Computed values

1. gallium oxide (R3̄m): DFT-r2SCAN electronic dielectric permittivity ε_el (r2SCAN meta-GGA) 3.73; vs measured: Ga2O3 (β, C2/m): electronic permittivity = 3.57
2. C12 Hf6 O6 Rb1 Ti9 (P3̄1m): DFT-r2SCAN formation energy -1.66 eV atom⁻¹
3. sodium perruthenate (I4₁/a): DFT-r2SCAN V/N 13.4 A^3/atom
4. lanthanum bismuth aluminum oxide LaBiAl₂O₆ (Cmc2₁): DFT-r2SCAN crystal density 7.54 g/cm^3, energy above the lowest-energy combination of other phases 38 meV per atom, crystal binding energy relative to isolated atoms 5.97 eV atom⁻¹
5. La2Ni2O5 (C2/c): r2SCAN+U largest atomic magnetic moment 1.62 Bohr magnetons, magnetic polarization J 0.00 T, ferromagnetic stabilization energy relative to the lowest competing magnetic order -25 meV per magnetic atom
6. Sc10C3O8 (P-1): DFT-r2SCAN bulk elastic modulus 162 GPa
7. TaWC2 (R-3m): DFT-r2SCAN bulk elastic modulus 362 GPa
8. Rb6BaBi4Hf4O18 (P2/m): DFT-PBEsol bulk elastic modulus 45 GPa
9. SrPbTe2 (I41/amd): DFT-HSE06 calculated smallest valence-to-conduction band separation at the same k-point 2.02 eV, calculated band gap in the presence of spin-orbit coupling 1.25 eV
10. barium strontium zinc oxide BaSr₇Zn₈O₁₆ (Pm): HSEsol magnetic moment per atom 0.00 μB/atom
11. Br1 Cl5 Sr3 (C2/m): DFT-HSE06 calculated E_g 6.28 eV
12. barium palladium sulfide BaPdS₂ (Cmcm): DFT-HSE06 calculated smallest valence-to-conduction band separation at the same k-point 1.22 eV